cubic Sc$_2$O$_3$, Al incorporated on the Sc sublattice adjacent to F incorporated on the O sublattice, charge -1, on the Sc site with 6 O at 2.12 Å, atom: Al with 5 O at 1.87 to 1.97 Å and 1 F at 1.94 Å, part of the defect by r2SCAN -> Bader charge of Al (ground state) 2.52 e
amorphous InGaZnO$_4$ surface at a coverage of 6.9 OH per nm², Al atom (in C2H6AlO; bonded to O and C, and to 2 O of the surface) of the adsorbed product of the step O-AlEt2* + H2O → O-AlEt(OH)* + C2H6 (earlier: AlEt3 monomer binds at O-H and loses Et as C2H6), coverage 0.86 per nm² by r2SCAN on r2SCAN+rVV10 geometries (remark: one small patch, and a learned potential made the glass; the surface is metastable, as it has a lower form; the product may have lower forms) -> Bader charge of Al (ground state) 2.41 e, Bader charge of Al (with the core hole, counting its charge) 2.73 e, adsorbate's gain of Bader electrons with the core hole (which overstates the charge transfer) 0.27
bare NiAl(110), surface Al atom (bonded to 6 Ni and 4 Al, and to Mg of the adsorbate; 0.1 Å below the adsorbate-free surface's top heavy atom) beside adsorbed MgCp2 (with a ligand detached from its metal), coverage 1.08 per nm² by r2SCAN on r2SCAN+rVV10 geometries (remark: partly dissociated, with a bond stretched by over 18%) -> Bader charge of Al (ground state) 1.50 e, Bader charge of Al (with the core hole, counting its charge) -0.20 e
Si$_{0.5}$Ge$_{0.5}$(100)-(2×1):H with one H per dimer atom, Al atom (in AlCl2; bonded to 2 Cl, and to Si of the surface) of the adsorbed product of the step Si-H* + AlCl3 → Si-AlCl2* + HCl, coverage 0.82 per nm² by r2SCAN on r2SCAN+rVV10 geometries (remark: one random arrangement of the alloy; the product may have lower forms) -> Bader charge of Al (ground state) 2.12 e, Bader charge of Al (with the core hole, counting its charge) 1.34 e, adsorbate's gain of Bader electrons with the core hole (which overstates the charge transfer) 1.35
wurtzite AlN, Be incorporated on the Al sublattice adjacent to Ti incorporated on the Al sublattice, charge 0 by r2SCAN -> Bader charge of Al (one atom 3.7 Å from the defect's centre) 2.40 e, Bader charge of Al (one atom 4.0 Å from the defect's centre) 2.40 e, Bader charge of Al (mean over 2 atoms 4.3 Å from the defect's centre) 2.40 e, Bader charge of N (one atom 4.3 Å from the defect's centre) -2.39 e, Bader charge of Al (mean over 2 atoms 4.5 Å from the defect's centre) 2.40 e
NiSi (Pnma, No. 62), one added atom of aluminum, having taken the site of one Ni, which it pushed off by r2SCAN -> Bader charge of Al 2.12 e, magnetic moment of Al 0 μB, relaxation volume 20.4 Å³, shortest Al-Ni distance 2.37 Å, shortest Al-Si distance 2.45 Å
clean Al(111) surface, surface Al atom (bonded to H and 7 Al; 0.2 Å above the adsorbate-free surface's top heavy atom) beside the adsorbed product of the step H2O → OH* + H* (H2O dissociates at a bond to H), coverage 0.91 per nm² by r2SCAN on r2SCAN+rVV10 geometries (remark: the product may have lower forms) -> Bader charge of Al (ground state) 0.69 e, Bader charge of Al (with the core hole, counting its charge) -0.77 e